Simulation summary

PET-OMat-S (machine-learned potential) gives SrCu2O2 (space group I41/amd) (+2% biaxial strain in the (001) plane, other dimensions held) a strain-induced change in total energy of 4.784 meV per atom and an avg. in-plane stress (+ = tension) of 2.467 GPa.

r²SCAN gives CdLiSeH (space group R-3m) a mean atomic volume of 19.0 Å3/atom.